Simulation summary

Calculations on the (112̄0) facet of KMnSbI₆ in P312, trigonal (7.6 Å film) with r2SCAN+rVV10 (remark: doubtful: it includes the strain energy of another functional's geometry) yield a surface energy per unit area of 0.15 J/m².
Calculations on an As_Sb center (next to 1 Ga and 3 In) in In₃Ga₂AlSb₆ in Pm, monoclinic (1 in 12) with BEEF-vdW yield a theoretical energy gap between occupied and unoccupied states of 0.049 eV.
With DFT-r2SCAN, we obtain for the (100) facet of Mg₂Y₂Cu in Ibam, orthorhombic (9.5 Å film) a WF of 3.21 eV.
With SevenNet-l3i5 (machine-learned potential), we obtain for the (101̄1) facet of omega-Ti (11.4 Å film) (remark: doubtful) a surface energy per unit area of 0.95 J/m². When Ti (P63/mmc) is measured, the mean surface energy is 1.7 J/m².
With DFT-PBEsol, we obtain for a (101) film of Mg3AuAg2 (about 9 Å thick ({310} on the underlying cubic axes), with Li for the outermost Ag) a WF of 3.11 eV.
With DFT-r2SCAN, we obtain for a V_Ti (q = 0) center in HfTiMoCo in F4̄3m, cubic (32-atom cell) (remark: doubtful) a spin polarization around the Fermi energy of -10.17 % and a largest local magnetic moment (spin contribution) of 1.127 Bohr magnetons.
With DFT-PBEsol, we obtain for a Bi_As center in TaAs in I4₁md, tetragonal (1 in 18) a substitution energy of 2.94 eV.
Calculations on YRhGa in Pnma with vdW-DF yield a density of states within about 0.4 eV of the Fermi energy of 0.598 states/eV per atom.
Calculations on a V_Co (q = 0) center (next to 6 Co and 6 Cu) in Co₄NiCu₃ in R3̄m, rhombohedral (32-atom cell, from the pure elements) with PET-OMat-S (machine-learned potential) yield a ΔEf of 1.27 eV.
Calculations on PdF₄ in Cmce, orthorhombic with DFT (LDA) yield a density of states within about 0.2 eV of the Fermi energy of 0.601 states/eV per atom.
With DFT-r2SCAN, we obtain for TiNbCN in I4₁md, tetragonal an a-axis lattice constant of 4.361 Å and a cell length c of 8.785 Å.
Calculations on Mo₂MnCr₂Fe in C2/m, monoclinic with PET-OMat-S (machine-learned potential) yield a V/N of 12.6 A^3/atom.
Calculations on K₂Y₂Si₂SeS₇ in P1, triclinic with MACE-MPA-0 (machine-learned potential) yield a bulk modulus B0 of 24 GPa.
With HISS, we obtain for a Ni_Pt center in MgPt₂Zn₂Ga₂ in R3̄m, rhombohedral (1 in 8) a density of states within about 0.4 eV of the Fermi energy of 0.202 states/eV per atom.
Calculations on a S_Se center (site 2 of 2) in 4Hb-TaSe₂ in P6₃/mmc, hexagonal (1 in 32) with r2SCAN+SOC (remark: doubtful: it includes the strain energy of another functional's geometry) yield a substitution energy of -0.57 eV.
With rMS-RPBEl, we obtain for the (010) facet of BaCaSi in Pnma, orthorhombic (5.0 Å film) (remark: doubtful: it includes the strain energy of another functional's geometry) a surface energy per unit area of 0.40 J/m².
Calculations on Au substituting for Pt (next to 6 Mg and 3 Sc) in MgScPt in P31m (1 in 18) with DFT-PBEsol yield a density of states within about 0.4 eV of the Fermi energy of 0.772 states/eV per atom.
Calculations on barytocalcite BaCaC₂O₆ with DFT-r2SCAN yield a minimum nearest-neighbour distance of 1.265 Å.
Calculations on Fe2NiSn3 in Cmmm with DFT-HSE06 (remark: doubtful: the cell isn't fully relaxed) yield a theoretical energy band gap of 0.00 eV.
Calculations on Te substituting for Po in Cs2PoCl2Br4 in I4/mmm (1 in 4) with r2SCAN+D4 yield a theoretical largest energy gap near the Fermi level of 2.538 eV and a theoretical energy gap between occupied and unoccupied states of 2.538 eV.
Calculations on Al3Ga2N3As2 in C2 with DFT-HSE06 yield a mixing enthalpy with respect to C2 Ga₅N₃As₂ and C2 Al₅N₃As₂ of 33.74 meV per atom.
With DFT-PBEsol, we obtain for P substituting for Te in CsLaTe2 in R-3m (1 in 14) a substitution energy of 2.27 eV.
With SCAN+rVV10, we obtain for a S_Sn (q = 0) center in SrSnS₂F in P4/nmm, tetragonal (40-atom cell, from the pure elements) (remark: doubtful: it includes the strain energy of another functional's geometry) a ΔEf of 1.70 eV.
Calculations on Sn3Ge3Se4Te2 in Cm with DFT-r2SCAN yield an a-axis lattice constant of 18.45 Å, a b lattice parameter of 4.165 Å, a cell length c of 8.756 Å and a cell angle beta (conventional cell) of 99.00 deg.